Simulation summary

Task: estimate the r2SCAN meta-GGA result for O6 Sc5 [C2/m, monoclinic].
Answer: E_f -3.43 eV atom⁻¹

Q: What does AMSET (on HSE06's bands) give for Ag3SbS4 [Pmn21]?
A: The μe in the photodiode is 294.9 cm² V⁻¹ s⁻¹ and the photodiode hole mobility μh is 27.2 cm² V⁻¹ s⁻¹.

Task: estimate the r2SCANh result for Li1 Nb2 O5 [Cmcm, orthorhombic].
Answer: net magnetization 0.00 μB/atom

Q: What does HSE06 hybrid DFT give for Nb2Pd3Se8 [Pbam]?
A: The calculated energy band gap is 1.01 eV.

Task: estimate the r2SCAN meta-GGA result for the (10-2) surface of Ca2ZrTiGe2O10 [P-1].
Answer: surface energy 1.00 J/m^2

Q: What does derived from AMSET without the carriers' screening of phonons (r2SCAN's bands fitted to HSE06's, with spin-orbit coupling), and from the phonons' Boltzmann equation (r2SCAN+rVV10) give for Cd1 Te3 Zn2 [Cc, monoclinic]?
A: The dimensionless figure of merit at 900 K, optimized over hole concentration, with the phonon thermal conductivity scaled from 300 K is 0.619.

Q: What does HSE06 hybrid DFT give for Ga2GeTe [I-42d]?
A: The net magnetization is 0.00 μB/atom.

Q: What does r2SCAN meta-GGA give for N1 Zr2 [P4₂/mnm, tetragonal]?
A: The electrical resistivity of a square nanowire 8 nm wide at 300 K (r2SCAN, with any SOC correction) is 22.3 μΩ-cm, the r2SCAN Drude scattering time τ of electrons at 300 K, including any SOC correction is 11.3 fs, the r2SCAN Ziman electron-phonon resistivity at 77 K, SOC-corrected where applicable is 2.68 μΩ-cm, the plasma energy ħω_p calculated with r2SCAN, including any SOC shift is 3.98 eV, the temperature coefficient of the phonon-limited resistivity at 300 K (r2SCAN, with any spin-orbit correction) is 0.420 % per K and the resistivity anisotropy ρ_max/ρ_min (r2SCAN, with any spin-orbit correction) is 2.81.

Task: estimate the HSE06 hybrid DFT result for PbPr2S4 [I-42d] (remark: 4f levels left out).
Answer: calculated energy band gap 2.69 eV

Q: What does r2SCAN meta-GGA give for Al5 As1 Ru6 [Immm, orthorhombic]?
A: The theoretical density is 8.51 g/cc, the energy relative to competing phases is -5 meV per atom, the cohesive energy (E_coh) is 5.54 eV atom⁻¹ and the electronic density of states at the Fermi level N(EF) is 0.60 per eV per atom.

Q: What does Boltzmann equation in r2SCAN+rVV10 give for In2 P4 Sn1 Zn1 [I4̄, tetragonal] (temperature: 300)?
A: The lattice thermal conductivity (κxx + κyy + κzz)/3 at 300 K (r2SCAN, BTE) is 40.75 W/mK, the lattice thermal conductivity along the least conductive direction at 300 K (BTE, r2SCAN) is 39.20 W/mK, the κL,max/κL,min at 300 K (r2SCAN, BTE) is 1.06, the mean relative phonon linewidth at 300 K (BTE, r2SCAN) is 0.33 % and the wave-like tunneling fraction of the lattice thermal conductivity at 300 K from the Boltzmann transport equation with r2SCAN is 0.13 %.

Task: estimate the HSE06+D3 result for Cl1 N1 Si1 [Pca2₁, orthorhombic] (temperature: 300).
Answer: lattice thermal cond. κ_latt ∥ c (T = 300 K, HSE06, Boltzmann eq.) 22.09 W/mK

Task: estimate the derived from Eliashberg theory (on r2SCAN's linear response, with PBEsol's spin-orbit correction) result for Ba1 La2 Te3 [P3̄m1, trigonal].
Answer: depairing current density Jd of the defect-free crystal 0.00 MA/cm²

Task: estimate the r2SCAN+U result for Fe2 O9 S2 [C2/m, monoclinic].
Answer: bulk elastic modulus 57 GPa

Task: estimate the r2SCAN meta-GGA result for As3 Se2 [R3̄m, rhombohedral].
Answer: electrical resistivity of a square nanowire 8 nm wide at 300 K (r2SCAN, with any SOC correction) 80.9 μΩ-cm, r2SCAN Drude scattering time τ of electrons at 300 K, including any SOC correction 7.5 fs, r2SCAN Ziman electron-phonon resistivity at 77 K, SOC-corrected where applicable 13.75 μΩ-cm, plasma energy ħω_p calculated with r2SCAN, including any SOC shift 3.09 eV, temperature coefficient of the phonon-limited resistivity at 300 K (r2SCAN, with any spin-orbit correction) 0.347 % per K and electrical resistivity anisotropy ratio (max/min) 1.96

Q: What does r2SCANh give for pyrochlore Lu₂Ti₂O₇?
A: The volume is 11.3 Å3/atom.

Q: What does r2SCAN meta-GGA give for a (010)-oriented surface of Hf3 N1 Sc1 [Pmn2₁, orthorhombic]?
A: The workfunction is 3.43 eV.

Q: What does r2SCAN meta-GGA give for La1 N4 Th3 [Cmmm, orthorhombic]?
A: The theoretical density is 10.53 g/cc, the energy relative to competing phases is 8 meV per atom, the cohesive energy (E_coh) is 6.82 eV atom⁻¹ and the electronic density of states at the Fermi level N(EF) is 0.38 per eV per atom.

Task: estimate the r2SCAN meta-GGA result for Ni3 Ti4 [R3̄, rhombohedral].
Answer: maximum on-site magnetic moment 0.85 μB, Js 0.00 T and abs(P(EF)) 0.00 %

Task: estimate the r2SCAN meta-GGA result for B4 Gd1 Mo1 [Pbam, orthorhombic].
Answer: volume 10.7 Å3/atom

Task: estimate the DFT (PBEsol) result for Bi2 Sr1 Te4 [R3̄m, rhombohedral].
Answer: orientation-averaged dn/dp 174.93 10⁻³ per GPa, highest photoelastic stress coefficient 237.26 per TPa, largest longitudinal-mode acousto-optic figure of merit 3669.51 10⁻¹⁵ s³/kg and largest Brillouin scattering figure of merit n⁷p²/ρv 98489.2 10⁻⁹ m² s/kg

Q: What does r2SCAN meta-GGA give for Ca2 Ho1 Mo1 O6 [P2₁/c, monoclinic] (remark: 4f moments left out; the magnetic order is undecided)?
A: The net magnetization is 0.10 μB/atom.

Q: What does phonons at Γ and the response to a field (r2SCAN) give for hexagonal delafossite CuScO₂ (temperature: 300, bands: hse06, carriers: holes, doping: 19)?
A: The DC dielectric constant specified in the AMSET settings is 12.5 and the effective polar phonon energy is 67 meV.

Task: estimate the r2SCAN meta-GGA result for Al1 Ga1 O3 [R32, rhombohedral].
Answer: modulus of elasticity in shear 129 GPa and modulus of elasticity 330 GPa